First-principles data

[r2SCAN+rVV10] non-crystalline SiO2-BaO (26 mol% BaO, balance SiO2) (remark: a learned potential made the glass): Cahill-Pohl minimum thermal conductivity at 300 K = 0.82 W/(m K), Cahill minimum lattice thermal conductivity κ_min at high temperature = 0.89 W/(m K), longitudinal speed of sound = 4.67 km/s, shear sound velocity = 2.64 km/s
[r2SCAN+rVV10] non-crystalline SiO2-MgO (47 mol% MgO, balance SiO2) (remark: a learned potential made the glass): average Born effective charge of Mg = 2.03 e, average Born effective charge of O = -1.69 e, average Born effective charge of Si = 3.06 e
[r2SCAN+rVV10] amorphous Si15Te50S35 (remark: a learned potential made the glass; the alloy has partly unmixed): phonon heat capacity Cv(500 K) in the harmonic approximation = 0.302 J g⁻¹ K⁻¹, phonon heat capacity Cv(600 K) in the harmonic approximation = 0.306 J g⁻¹ K⁻¹
[r2SCAN+rVV10] non-crystalline Al2O3-SiO2-P2O5 (43.1 mol% Al2O3 and 10.8 mol% P2O5, balance SiO2) (remark: a learned potential made the glass; the cells have voids; this method failed its lab check; its conductivities tend to be low): κAF(600 K) = 1.18 W/(m K)
[r2SCAN with HSE06's shift] amorphous Sb19As11Te70 (remark: a learned potential made the glass; this method failed a lab check: Tauc gap, between like materials): theoretical optical band gap (Tauc) = 0.630 eV
[r2SCAN+rVV10] non-crystalline Sb54Te46 (remark: a learned potential made the glass): volumetric mass density = 5.961 g/cm^3, modulus of elasticity = 23.584 GPa, CN_avg = 2.760, average nearest-neighbor bond length = 2.906 Å, ΔE_form = 0.031 eV per atom
[r2SCAN] amorphous Zr53N32P15 (remark: a learned potential made the glass): volumetric mass density = 5.992 g/cm^3, CN_avg = 9.170, average nearest-neighbor bond length = 2.768 Å, ΔE_form = -1.401 eV per atom
[r2SCAN+rVV10] non-crystalline SiO2-Al2O3-CaO (19 mol% Al2O3 and 6 mol% CaO, balance SiO2) (remark: a learned potential made the glass; this method failed its lab check; its conductivities tend to be low): κAF(100 K) = 0.441 W/(m K), κAF(150 K) = 0.619 W/(m K), κAF(200 K) = 0.743 W/(m K), κAF(250 K) = 0.834 W/(m K), κAF(400 K) = 0.994 W/(m K), κAF(500 K) = 1.05 W/(m K)